Simulation summary

Formula; Case; Method; Remark; Result
the aqueous reaction HF + Ga(OH)2(OGa(OH)2(H2O))(H2O) → GaF(OH)2(H2O) + Ga(OH)3(H2O); undissociated molecules at 1 mol/L in pure water, no explicit solvent; LC-ωPBE-D3(BJ)/SMD//B3LYP-D4; "checked against only a few measurements; the continuum hydrates HF too weakly"; Gibbs free energy of reaction at 25 °C -1.1 kJ mol⁻¹
a-SiO2 slab with 4.1 surface OH per nm²; "tetrakis(dimethylamido)hafnium adsorbed on a full inhibitor layer of pivalic acid (bound by tBuCOOH + OH* → C5H9O2* + H2O; 2.8 per nm²), less one molecule per cell,, supercell area of 1.45 nm²"; r²SCAN+rVV10; "one patch of a glass that a learned potential made; the slab has a lower form"; "minimum interatomic distance between H of the adsorbed molecule and Si of the substrate surface 3.09 Å; precursor Hf height relative to the top of the undisturbed layer (highest heavy atom) -0.3 Å; Bader charge of the adsorbate 0.03 e"
Cu2O(100) with 5.6 bridging OH/nm² (model of native copper oxide); MoO2Br2 adsorbed, supercell area of 1.43 nm²; transition-state theory on optB88-vdW//r²SCAN+rVV10; "not checked against measurements; an electron probably moves on adsorption; its electronic state is in doubt"; "activation energy of non-dissociative desorption at 250 °C (Arrhenius) 0.99 eV; log10 of the first-order rate constant for molecular desorption in s⁻¹ at 150 °C 5.9; log10 of the first-order rate constant for molecular desorption in s⁻¹ at 250 °C 8.2; log10 of the first-order rate constant for molecular desorption in s⁻¹ at 350 °C 9.7; log10 of the first-order rate constant for molecular desorption in s⁻¹ at 450 °C 10.7"
amorphous InGaZnO4 of low density (5.24 g/cm³); "O atom (neighbours Ga at 1.89 Å (which has 4 O), Ga at 1.96 Å (4 O), Ga at 2.01 Å (4 O); 1.77 Å from the defect) at an O vacancy (charge +2; the missing O was bonded to 2 Ga and 1 Zn; nearest metals Ga at 1.8 Å, Ga at 2.0 Å, Zn at 2.3 Å, Zn at 3.0 Å and Zn at 3.7 Å), 1 eV broadening, energy scale calibrated to ZnO's measured peak"; LAK with a full core hole on r²SCAN geometries; "not checked against measurements; a learned potential made the glass; includes a lasting rearrangement of the glass"; O K-edge peak absorption cross section (single peak) 1.43 Mb
hydrogen interstitial (H_i) in a-In-Ga-Zn-O with In:Ga:Zn = 2:1:3; Fermi level at the conduction band edge, relative to ½H2; r2SCAN meta-GGA; "a learned potential made the glass; not checked against measurements"; "standard deviation of the defect formation energy across sites (q = +1) 0.19 eV; site-to-site standard deviation of the defect formation energy (q = -1, hydride only for q = -1) 0.32 eV"
Si vacancy with added 2 H near the interface of Si3N4 on Si(001); distance from interface 1 into the Si: 3.8 Å; HISS; "one site in one model; one charge is only metastable; the same calculation in HSE06 missed its lab check"; -1/-2 trap level above the silicon valence band edge 1.60 eV
wurtzite-structure AlN with 16.7% of its cation sites occupied by La; film orientation (0001), +3% biaxial strain, Al40La8N48 simulation cell, one quasi-random structure; DFT-LDA; the same calculation in r2SCAN+rVV10 missed its lab check; thickness coupling coefficient kt² 10.6 %
amorphous multicomponent oxide with In, Ga and Zn cations in a mole ratio of 1:3:2; Zn atom (bonded to 4 O at 1.88 to 2.06 Å), non-defective cell, melt-quench realization 2; LAK on r²SCAN geometries; "such values missed their lab check; a learned potential made the glass"; C_Q (e²qQ/h) of ⁶⁷Zn -28.0 MHz
gas-phase dissociation CuCp(CNMe) → CuCp + CNMe; CNMe: methyl isocyanide; B2GP-PLYP-D3(BJ)//ωB97X-D3(BJ); not checked against measurements; bond dissociation energy at 0 K 2.37 eV
amorphous multicomponent oxide with In, Ga and Zn cations in a mole ratio of 1:3:6; O atom (bonded to 3 Ga at 1.87 to 1.91 Å), non-defective cell, melt-quench realization 3; LAK on r²SCAN geometries; "such values missed their lab check; a learned potential made the glass"; ¹⁷O NMR quadrupolar coupling parameter C_Q 5.30 MHz
gas-phase reaction Ti(iBu)4 → TiH(iBu)3 + Me2C=CH2; -; r²SCAN-D4//ωB97M-V; "not checked against measurements; the saddle lies below the separated products"; single-step enthalpy barrier at 298 K 110.1 kJ mol⁻¹
the reaction CH3C* + O* → CH2C* + OH* on Ru(0001); -; rev-vdW-DF2; -; "C-H bond length in the transition state (breaking bond) 1.43 Å; length of the forming H-O bond in the transition state 1.36 Å; ν_imag of the transition state (magnitude, slab frozen) 1536 cm-1; net Bader charge on the adsorbate in the activated complex -1.16 e; ZPE correction to Ea,fwd -0.15 eV"